First-principles data

Task: estimate the r2SCAN meta-GGA result for an O atom (bonded to 3 In; 2.84 Å from the defect) at an O vacancy (charge +2; the missing O was bonded to 4 In; nearest metals In at 2.1 Å, In at 2.4 Å, In at 2.4 Å, In at 2.7 Å and In at 3.6 Å) in amorphous indium gallium zinc oxide with an atomic ratio of In:Ga:Zn = 10:1:1 (remark: not checked against measurements; a learned potential made the glass; without the cell's charged background, about 0.2 eV higher per unit of positive charge; with the core hole its sign may differ).
Answer: O 1s BE shift (initial state only) vs. mean O BE of the defect-free film -0.53 eV and initial-state chemical shift of the O 1s XPS binding energy from the same atom's defect-free value 0.13 eV

Q: What does r²SCAN+rVV10 give for a C atom (bonded to 3 H and C) of intact adsorbed acetic acid on hydroxylated hexagonal La2O3(0001), with 10.0 OH per nm² (coverage 0.83 per nm²) (remark: one of several forms of this termination; the surface is metastable, as it has a lower form; at best metastable, as a reacted form is lower; a bond of the surface opens)?
A: The bond length d(C-H) is 1.09 Å, the interatomic distance between bonded C atoms is 1.53 Å and the perpendicular height above the outermost heavy atom of the adsorbate-free substrate is 2.2 Å.

Task: estimate the HISS result for O interstitial near the m-HfO2(001)/a-SiO2 interface (0.3 Å into the monoclinic HfO2 from interface 2, bonded to 2 Si at charge +2, bonded to 2 Si at charge -2) (remark: one site in one model; the defect moves or rebonds away from this site; its depth differs with its charge; the same calculation in HSE06 missed its lab check).
Answer: +2/+1 transition energy with respect to the valence-band top of monoclinic HfO2 1.59 eV and +1/0 transition energy with respect to the valence-band top of monoclinic HfO2 1.98 eV

Q: What does r2SCAN meta-GGA give for polar orthorhombic (Pca21) Hf0.5Zr0.5O2 ((011) thin film, in-plane biaxial strain +2%, one Hf16Zr16O64 quasirandom supercell, homogeneous ferroelectric switching along the polar/spacer layer-exchange path) (remark: not checked against measurements)?
A: The ΔEsw (switching barrier) is 58.2 meV per formula unit and the Ps = ΔP/2 along the c axis is 45.6 μC/cm².

Q: What does harmonic transition-state theory on rev-vdW-DF2 give for the elementary step *NH2 → *NH + *H over Sc/Si-terminated ScSi(010) (lattice parameters ordered c < a < b) (remark: this method missed its lab check on barriers)?
A: The 200 °C forward rate constant, log10(k/s⁻¹) is -5.3, the 300 °C forward rate constant, log10(k/s⁻¹) is -2.0, the 400 °C forward rate constant, log10(k/s⁻¹) is 0.3 and the log10 of the backward rate constant in site⁻¹ s⁻¹ at 300 °C and unit coverages is 1.8.

Task: estimate the r²SCAN molecular dynamics result for a recoiling Al atom in aluminum fluoride AlF3 (α-AlF3, PKA with 6 F neighbours, 176-atom cell, T = 0 K, launched ~3° off [0001], 52° off the nearest bond, impact parameter 1.4 Å with the F atom 1.1 Å ahead) (remark: not checked against measurements).
Answer: TDE for any surviving defect 8.69 eV and displacement threshold Td for generating any Frenkel pair 8.69 eV

Task: estimate the r²SCAN+rVV10//rev-vdW-DF2 result for the reaction Al(CH3)2Cl* + CuCl* → Al(CH3)2Cl2* + Cu* on Al/Cu-terminated η2-CuAl(001) (axes b < c < a) (remark: the same calculation in rev-vdW-DF2 missed its lab check).
Answer: energy barrier measured from the isolated adsorbed reactants 1.03 eV

Q: What does rev-vdW-DF2 give for an ordered monolayer of the amine C10H6F17N (R-NH2 → RNH2*, R = 1H,1H,2H,2H-perfluorodecyl) on bare (0001)-oriented titanium surface (2.69 molecules per square nanometre, with 1 in the computational cell) (remark: this kind of calculation missed its lab check; r2SCAN+rVV10's magnetism here may be an artefact; such tilts were far too large; without spin, though the layer may be magnetic)?
A: The tail-group tilt (from surface normal) is 51 deg.

Task: estimate the PBEsol ΔSCF on r²SCAN+rVV10 geometries result for a surface Pt atom (bonded to O and 9 Pt, and to C of the adsorbate; 0.8 Å below the adsorbate-free surface's top heavy atom) beside the adsorbed product of the step RuCp2 → Ru(C5H5)* + C5H5* on (2×2) phase of fcc-site O on Pt(111) at 1/4 ML coverage (at a coverage of 0.94/nm²) (remark: its lab check passed, but had no case like this; the program warned about the relaxation's electronic state; the product may have lower forms).
Answer: binding energy of the Pt 4f7/2 photoemission line (zero at the Fermi level, calibrated using one measured line) 71.48 eV and binding energy offset of the platinum 4f7/2 photoemission peak from the substrate's own peak 0.42 eV

Q: What does LAK ΔSCF on r²SCAN geometries give for a hydroxyl's O at interstitial H (charge +1) in amorphous indium gallium zinc oxide with an atomic ratio of In:Ga:Zn = 1:1:4 (remark: a learned potential made the glass; most sites include a lasting rearrangement of the glass)?
A: The O 1s XPS BE shift variability between sites (1 SD, n = 23) is 0.48 eV.

Q: What does HSE06 hybrid DFT give for a manganese-on-germanium substitution in α-quartz GeO2 (P3121, #152) (remark: this method missed its lab check)?
A: The most positive stable charge state is 1 e.

Task: estimate the r²SCAN+rVV10//rev-vdW-DF2 result for the reaction Co(iPr-amd)2(g) + 2 Al(CH3)3(g) → Co(s) + 2 Al(iPr-amd)(CH3)2(g) + 1/2 CH3CH2CH3(g) + 1/2 CH4(g) (iPr-amd: N,N'-diisopropylacetamidinate) (remark: this method missed its lab check, putting depositions too far uphill).
Answer: reaction energy (electronic) -4.88 eV, reaction free energy at 200 °C with each gas at 1 bar -4.50 eV, reaction free energy at 300 °C with each gas at 1 bar -4.45 eV and reaction free energy at 400 °C with each gas at 1 bar -4.39 eV

Q: What does optB88-vdW//rev-vdW-DF2 give for the reaction RuCp2* → Ru(cyclo[CCHCHCHCH])(Cp)* + H* on Al-terminated RuAl(100) precovered with 14.9 Al per nm² (surface cell area 1.61 nm²) (remark: the same calculation in rev-vdW-DF2 missed its lab check on clean surfaces' barriers; the layer is metastable; DFT didn't follow the whole path; it binds differently on the clean surface)?
A: The ETS(covered) − ETS(clean), both relative to the gas phase is -0.13 eV.

Task: estimate the PBEsol on HSE06 geometries result for Cu on Zn's site next to Sn on Zn's site in wurtzite ZnO (P63mc) (charge +2, spin 1/2, about C1 symmetry).
Answer: total copper spin population 0.55 electrons, total oxygen spin population 0.39 electrons, total tin spin population 0.00 electrons and total zinc spin population 0.06 electrons

Q: What does PBE0-D3(BJ) on r²SCAN+rVV10 geometries give for one HF molecule in OSG network (SiCOH) of composition Si32C16O48H32 whose bridging units are 25% CH2 (at one cell's bottleneck, in a ring of 11 Si, 5 C and 6 O atoms, centred 1.52 Å from the nearest atom of the undisturbed glass, closest contact F to H 2.17 Å) (remark: not checked against measurements; the glass is a bond-switching model)?
A: The activation energy for permeation, from the gas phase to the top of the easiest path through the glass is -0.06 eV and the migration barrier from the lowest-energy site to the highest saddle point on the most favorable path through the glass is 0.46 eV.

Q: What does r2SCAN meta-GGA give for vacancy-mediated migration of rhodium in tantalum silicide TaSi2 (P6222, #180) (substitutional on the Ta site, paired with V_Ta)?
A: The Bader charge on Rh in the most stable configuration is -0.73 e, the Rh magnetic moment in the lowest-energy configuration is 0 μB, the defect relaxation volume in the ground state is -8.6 Å^3, the shortest Rh-Si distance in the lowest-energy state is 2.53 Å and the shortest Rh-Ta distance in the lowest-energy state is 3.20 Å.

Task: estimate the LC-ωPBE-D3(BJ)/SMD//B3LYP-D4 with no outer waters result for the reaction [MoO(OH)3(H2O)] + C3H4O4 ⇌ [MoO(C3H2O4)(OH)(H2O)2] + H2O in aqueous solution (ligand, in any protonation state: malonate) (remark: not checked against measurements, and ωB97M-V/SMD's mean absolute error on binding constants is 9.3 log units).
Answer: logarithmic equilibrium constant log K at 25 °C 5.3

Q: What does r2SCAN meta-GGA give for an O atom (bonded to 3 Ga; 3.68 Å from the defect) at an O vacancy (charge +2; the missing O was bonded to 3 Ga; nearest metals Ga at 1.7 Å, Ga at 2.3 Å, Ga at 2.3 Å, Ga at 3.4 Å and Ga at 3.6 Å) in amorphous In-Ga-Zn oxide (In:Ga:Zn = 1:4:1) (remark: such values missed their lab check; a learned potential made the glass)?
A: The C_Q(¹⁷O) is 3.68 MHz and the electric-field-gradient (EFG) asymmetry η is 0.14.

Q: What does r²SCAN on r²SCAN+rVV10 geometries give for an O atom (bonded to Ru) of intact adsorbed RuO4 on bare (111)-oriented aluminum surface (at a coverage of 0.91/nm²) (remark: at best metastable, as a reacted form is lower)?
A: The ground-state q_Bader(O) is -0.66 e.

Task: estimate the RPBE on r²SCAN+rVV10 geometries result for a shorted FeCAP made of (001)-oriented Pca21 HfO2 and Mo(110) electrodes (8 cation planes thick, bcc Mo strained to fit the film, abrupt single-domain model, polarization counted from cubic fluorite, with 1/2 H added for each outermost cation at its top interface, at the bottom electrode) (remark: the same calculation in r2SCAN+rVV10 missed its lab check; includes any change in the interface's bonding).
Answer: electron barrier change ΔΦn upon polarization switching (away from the electrode minus toward it) -0.41 eV

Task: estimate the PBE0-D3(BJ)//ωB97X-D3(BJ) result for the gas-phase abstraction Pt(MeCp)(CH3)3 + F → Pt(cyclo[C(CH2)CHCHCHCH])(CH3)3 + HF (remark: the same calculation in ωB97M-V missed its lab check on transition metals' reaction enthalpies).
Answer: enthalpy of reaction at 298 K -179.0 kJ/mol

Task: estimate the r2SCAN meta-GGA result for an O atom (bonded to 1 In and 3 Zn; 3.49 Å from the defect) at interstitial H (charge -1; as H on metal; nearest metals Zn at 1.7 Å, Zn at 1.7 Å, Zn at 2.9 Å, Zn at 3.1 Å and Zn at 3.2 Å) in indium zinc oxide (amorphous, 1 In per 5 Zn) (remark: not checked against measurements; a learned potential made the glass; usually not the lowest form at this charge; without the cell's charged background, about 0.2 eV higher per unit of positive charge; with the core hole its sign may differ).
Answer: O 1s BE shift (initial state only) vs. mean O BE of the defect-free film -0.39 eV and initial-state chemical shift of the O 1s XPS binding energy from the same atom's defect-free value 0.04 eV

Task: estimate the r²SCAN+rVV10 result for CO adsorbed on GaN(10-10), with one OH on each top Ga and one H on each top N (coverage 1.01 per nm², intact) (remark: at best metastable, as a reacted form is lower in r2SCAN+rVV10).
Answer: deformation energy of the substrate 0.01 eV, adsorbate deformation energy 0.00 eV, interaction energy (E_int) of the distorted fragments, adsorbate and surface -0.23 eV, nonlocal correlation contribution to the adsorption energy (dispersion) -0.11 eV, ΔZPVE upon adsorption 0.02 eV and maximum harmonic frequency of the adsorbate 2196 cm-1

Q: What does RPBE at r²SCAN's lattice give for a strontium-on-zirconium substitution neighboring a silicon-on-zirconium substitution in monoclinic ZrO2 (P21/c, #14) (charge -2, C1 symmetry, local vibrational mode: the highest of 3, mainly a stretch of O-Si) (remark: its lab check passed, but had no case like this; the structure may be metastable in r2SCAN)?
A: The harmonic wavenumber is 965 cm-1.

Task: estimate the r²SCAN+rVV10 result for the reaction Si-N + CH3OH → Si-OCH3 + H-N of one molecule with one Si-N bond in a-SiBCN (8 at.% H, Si28B24N54C8H10 supercell) (at the bond with the most stable TS found) (remark: barely checked against measurements; the glass is a bond-switching model; this glass's gap and easiest reactions may be those of defects; probably about 0.2 eV too low, to judge by coupled cluster on molecules).
Answer: Ea (from the molecule's lowest state next to the bond) 0.43 eV

Task: estimate the HSE06 on r²SCAN geometries result for an O atom (bonded to 1 In and 2 Ga; 3.56 Å from the defect) at an O vacancy holding two H (charge +2; as one H on metal and a hydroxyl; the missing O was bonded to 2 In and 1 Ga; nearest metals Ga at 1.9 Å, In at 2.3 Å, In at 2.4 Å, In at 3.4 Å and Ga at 3.5 Å) in indium gallium oxide (amorphous, 1 In per 2 Ga) (remark: such values missed their lab check; a learned potential made the glass; includes a lasting rearrangement of the glass).
Answer: C_Q(¹⁷O) 5.66 MHz

Q: What does HSE06 hybrid DFT give for Al on Ga's site next to interstitial F in InGaZnO4 (P2/m) (with its cations ordered, net spin 3 μB at charge +2 and 2 μB at charge +1) (remark: the same atoms are lower as another defect; such energies were too low in their lab check)?
A: The vertical emission energy for radiative electron capture at charge state +2 is 1.72 eV and the vertical hole photoionization energy of the defect in charge state +2 is 1.30 eV.

Q: What does HSE06 ΔSCF on r²SCAN+rVV10 geometries give for a Co atom (bonded to 7 C, and to Ga of the surface) of intact adsorbed CoCp(CO)2 on bare GaAs(110) (coverage 0.74 per nm²) (remark: its lab check passed, but had no case like this; its calibration, in a metal, may not carry over; less sure, as electrons probably drifted into a level that the hole pulls down; less sure for a transition metal in a compound)?
A: The Co 2p3/2 BE (vs. E_vac of the adsorbate-free surface, one-point calibration to experiment) is 786.01 eV.

Task: estimate the r²SCAN+rVV10 result for a gain peak (mostly the O-H stretch of weakly hydrogen-bonded OH bonded to Si) in the infrared difference spectrum (after less before, reacting groups only, field normal to the surface, 20 cm-1 line width) of the step O-H* + O-Si(nPr)Cl2* → (O)2Si(nPr)Cl* + HCl (earlier: Si(nPr)Cl3 binds at O-H and loses Cl as HCl) on amorphous SiO2 surface with 4.1 OH groups per nm² (cell area 1.5 nm²) (remark: such values missed their lab check in r2SCAN+rVV10; one small patch, and a learned potential made the glass; the product may have lower forms).
Answer: harmonic wavenumber 3782 cm-1

Q: What does r²SCAN+rVV10//rev-vdW-DF2 give for the reaction MoO2F2* → MoOF2* + O* on Mo(110) precovered with 7.1 CH3 per nm² (1.12 nm² cell) (remark: the same calculation in rev-vdW-DF2 missed its lab check on clean surfaces' barriers)?
A: The activation energy from the adsorbed reactant is 0.92 eV and the saddle-point energy with respect to the gaseous reactant is -2.66 eV.

Q: What does rev-vdW-DF2 give for the band of the bend of SiH bonded to three Si (2 modes per cell) at the reacting site before the step Cl* + H* → HCl(g) (at the two atoms of one dimer (Si-Cl and Si-H)) on otherwise clean Si0.75Ge0.25(001)-2×1 (2.4 nm² cell) (remark: not checked against measurements)?
A: The per-cell infrared absorption intensity for light polarized normal to the surface is 0.6 km/mol.

Q: What does r2SCAN meta-GGA give for the nearest metal to an H on metal at an O vacancy holding one H (charge +1) in amorphous indium gallium zinc oxide with an atomic ratio of In:Ga:Zn = 5:1:6 (remark: such values missed their lab check; a learned potential made the glass; some sites include a lasting rearrangement of the glass)?
A: The mean abs(C_Q) of ⁶⁷Zn for 8 sites with Zn as that atom is 16.8 MHz, the ⁶⁷Zn NMR quadrupolar coupling magnitude abs(C_Q), lowest of 8 Zn sites is 10.3 MHz, the ⁶⁷Zn C_Q magnitude (max of 8 Zn sites) is 25.6 MHz and the ⁶⁷Zn NQCC (C_Q) magnitude scatter (1σ, N = 8 Zn sites) is 5.0 MHz.